Simulation summary

compound & case & theory & remark & result \\
\hline
polar orthorhombic (Pca21) Hf0.5Zr0.5O2 with La on 6.25% of the cation sites and Ta on 6.25% of the cation sites & clamped to the polar phase's (001) plane at +2% biaxial strain, in its own lowest orientation, one quasi-random Hf14Zr14La2Ta2O64 cell & r²SCAN+rVV10 & - & effective coordination number of Ta 6.1; mean bond length of Ta 2.036 Å; effective coordination number of O 3.2; mean bond length of O 2.142 Å \\
perovskite-phase NaTaO3 & (110)-oriented film under -2% biaxial strain, Pnma phase & r²SCAN+rVV10 & not checked against measurements & effective coordination number of Ta 6; largest displacement of Ta from its ideal site 0.00 Å; largest displacement of O from its ideal site 0.49 Å \\